When the (110) facet of cubic Rb₂Pb₂O₃ (rubidium lead oxide) in #199 is calculated with r2SCAN+rVV10 (remark: may be polar), the surface energy is 0.58 J/m².